DFT results

SSeSn2Te2 (Pm, no. 6) by DFT (LDA) (remark: doubtful: it includes the strain energy of another functional's geometry) => ΔE_mix vs. P21/m SnSTe and P21/m SnSeTe 1.881 meV atom⁻¹